First-principles data

## gas-phase ligand exchange between SiH2I2 and Al(C2H5)3 to form SiHI2CH2CH3 and AlH(C2H5)2
ωB97X-D3(BJ) results
reaction entropy at 298 K and 1 bar: 4.7 J/(mol K)
zero-point contribution to the reaction enthalpy: 0.0 kJ/mol

## gas-phase conversion of MoO2F2 to MoO2(HCOO)F via protonolysis by HCOOH with release of HF
ωB97X-D3(BJ) results
reaction entropy at 298 K and 1 bar: -27.5 J/(mol K)
zero-point contribution to the reaction enthalpy: -6.6 kJ/mol

## gas-phase reaction of Pt(CH3)2(CO) with HCl giving the oxidative-addition product PtH(CH3)2Cl(CO)
ωB97X-D3(BJ) results
remark: a species has a lower, rearranged form
reaction entropy at 298 K and 1 bar: -141.4 J/(mol K)
zero-point contribution to the reaction enthalpy: 11.6 kJ/mol

## the gas-phase ligand exchange RhF6 + BH3 → RhHF5 + BH2F
ωB97X-D3(BJ) results
remark: a species has a lower, rearranged form
reaction entropy at 298 K and 1 bar: 55.7 J/(mol K)
zero-point contribution to the reaction enthalpy: 1.7 kJ/mol

## the gas-phase reaction WF6 + B(OH)(OSiH3)2 → W(OB(OSiH3)2)F5 + HF, second reactant: a molecular model of boron's hydroxyl; surface modeled: silica
ωB97X-D3(BJ) results
reaction entropy at 298 K and 1 bar: 0.0 J/(mol K)
zero-point contribution to the reaction enthalpy: -8.6 kJ/mol

## the gas-phase ligand exchange NbI5 + AlH3 → NbHI4 + AlH2I
ωB97X-D3(BJ) results
reaction entropy at 298 K and 1 bar: 24.9 J/(mol K)
zero-point contribution to the reaction enthalpy: 7.1 kJ/mol

## the gas-phase reaction Ru(EtCp)(dmpd) + Si(OH)(NH2)3 → Ru(OSi(NH2)3)(EtCp) + Hdmpd, second reactant: a molecular model of a silanol on nitride; surface modeled: silicon nitride; Hdmpd: 2,4-dimethyl-1,3-pentadiene, dmpd: 2,4-dimethylpentadienyl
ωB97X-D3(BJ) results
remark: the new group bends back onto the metal, which a surface may not allow
reaction entropy at 298 K and 1 bar: 35.1 J/(mol K)
zero-point contribution to the reaction enthalpy: -2.7 kJ/mol

## gas-phase reaction Hf(N(CH3)2)3Cp + C6H5OH → Hf(OC6H5)(N(CH3)2)2Cp + HN(CH3)2, second reactant: a molecular model of a phenolic hydroxyl; surface modeled: an oxidised carbon mask, or a resist
ωB97X-D3(BJ) results
reaction entropy at 298 K and 1 bar: -7.4 J/(mol K)
zero-point contribution to the reaction enthalpy: 2.2 kJ/mol

## gas-phase reaction SiCl(CH3)3 + SiF(OSiH3)3 → SiF(CH3)3 + SiCl(OSiH3)3, second reactant: a molecular model of a fluoride; surface modeled: silica
ωB97X-D3(BJ) results
reaction entropy at 298 K and 1 bar: 19.4 J/(mol K)
zero-point contribution to the reaction enthalpy: -2.0 kJ/mol

## gas-phase ligand exchange between Al(CH3)3 and Si2H6 to form AlH(CH3)2 and CH3SiH2SiH3
ωB97X-D3(BJ) results
reaction entropy at 298 K and 1 bar: 16.4 J/(mol K)
zero-point contribution to the reaction enthalpy: 1.5 kJ/mol

## gas-phase conversion of NbI5 to Nb(HCOO)I4 via protonolysis by HCOOH with release of HI
ωB97X-D3(BJ) results
reaction entropy at 298 K and 1 bar: -20.2 J/(mol K)
zero-point contribution to the reaction enthalpy: -12.5 kJ/mol

## homogeneous gas reaction MoO2I2 + H2O → MoO(OH)2I2 (addition route)
ωB97X-D3(BJ) results
reaction entropy at 298 K and 1 bar: -147.9 J/(mol K)
zero-point contribution to the reaction enthalpy: 7.8 kJ/mol

## gas-phase reaction RuCp2 + Si(NH2)4 → Ru(NHSi(NH2)3)Cp + CpH, second reactant: a molecular model of an amino group; surface modeled: silicon nitride
ωB97X-D3(BJ) results
remark: the new group bends back onto the metal, which a surface may not allow
reaction entropy at 298 K and 1 bar: 43.2 J/(mol K)
zero-point contribution to the reaction enthalpy: -3.2 kJ/mol

## the gas-phase reaction Ru(C6H6) + Si(OH)4 → RuH(OSi(OH)3)(C6H6), second reactant: a molecular model of a silanol, in a model with no Si-H; surface modeled: silica
ωB97X-D3(BJ) (ωB97X-V for some structures) results
reaction entropy at 298 K and 1 bar: -171.7 J/(mol K)
zero-point contribution to the reaction enthalpy: 2.7 kJ/mol

## the gas-phase reaction Si(OCH3)3(CH2CH2CH3) + SiH(OSiH3)3 → Si(OCH3)2(CH2CH2CH3)(Si(OSiH3)3) + CH3OH, second reactant: a molecular model of a hydride; surface modeled: silica
ωB97X-D3(BJ) results
reaction entropy at 298 K and 1 bar: -12.1 J/(mol K)
zero-point contribution to the reaction enthalpy: 1.6 kJ/mol

## gas-phase reaction Ru(C2H5)Cp(CO) + cyclo[NHSiH2NHSiH2] → RuH(cyclo[NSiH2NHSiH2])(C2H5)Cp(CO), second reactant: a molecular model of a silazane ring of two Si; surface modeled: silicon nitride
ωB97X-D3(BJ) results
remark: a structure keeps a stray imaginary mode; a species has a lower, rearranged form
reaction entropy at 298 K and 1 bar: -181.6 J/(mol K)
zero-point contribution to the reaction enthalpy: 3.6 kJ/mol